Calculated properties

reduced-density amorphous InGaZnO4 (ρ = 5.53 g cm⁻³), Zn atom (neighbours O at 1.94, 2.15 and 2.26 Å; H at 1.62 Å; nearest metal Zn at 2.80 Å; 1.34 Å from the defect) at an O vacancy holding one H (charge 0; as H on metal; the missing O was bonded to 1 In and 2 Zn; nearest metals Zn at 1.3 Å, Zn at 2.1 Å, In at 2.1 Å, Ga at 3.1 Å and Zn at 3.7 Å) by HSE06 on r²SCAN geometries (remark: a learned potential made the glass; it may ionize in a larger cell; this form is never the stable one in HSE06) => s-projected atomic spin population (PAW sphere) 0.018 electrons, on-site p spin magnetisation within the PAW radius 0.030 electrons, nd↑ − nd↓ in the atom's PAW sphere 0.013 electrons
amorphous oxide with a metal composition of In:Ga:Zn = 1:1:2, O atom (neighbours Zn at 1.99 Å (which has 5 O), In at 2.15 Å (6 O), In at 2.16 Å (5 O); 3.19 Å from the defect) at an O vacancy holding one H (charge 0; as H on metal; the missing O was bonded to 1 In, 1 Ga and 2 Zn; nearest metals In at 2.0 Å, In at 2.0 Å, Zn at 2.1 Å, Ga at 2.6 Å and Zn at 3.3 Å) by HSE06 on r²SCAN geometries (remark: a learned potential made the glass; it may ionize in a larger cell; this form is never the stable one in HSE06) => s-projected atomic spin population (PAW sphere) 0.006 electrons, on-site p spin magnetisation within the PAW radius 0.035 electrons
a-InGaO (In:Ga = 1:5), O atom (neighbours Ga at 1.90 Å (which has 5 O), Ga at 1.91 Å (4 O), Ga at 1.92 Å (3 O); 3.11 Å from the defect) at an O vacancy (charge +1; the missing O was bonded to 3 Ga; nearest metals Ga at 1.7 Å, Ga at 2.7 Å, Ga at 2.7 Å, Ga at 3.2 Å and Ga at 3.3 Å) by LAK on r²SCAN geometries (remark: a learned potential made the glass; this form is never the stable one in HSE06) => s-projected atomic spin population (PAW sphere) 0.006 electrons, on-site p spin magnetisation within the PAW radius 0.044 electrons
amorphous oxide with a metal composition of In:Ga:Zn = 3:1:2, In atom (neighbours O at 2.12, 2.16, 2.19, 2.19, 2.32 and 2.37 Å; nearest metal Zn at 2.97 Å; 5.64 Å from the defect) at an O vacancy (charge +1; the missing O was bonded to 1 In, 1 Ga and 2 Zn; nearest metals Ga at 1.9 Å, Zn at 2.0 Å, Zn at 2.4 Å, In at 2.6 Å and In at 3.4 Å) by HSE06 on r²SCAN geometries (remark: a learned potential made the glass; this form is never the stable one in HSE06) => s-projected atomic spin population (PAW sphere) 0.002 electrons, on-site p spin magnetisation within the PAW radius 0.001 electrons, nd↑ − nd↓ in the atom's PAW sphere 0.001 electrons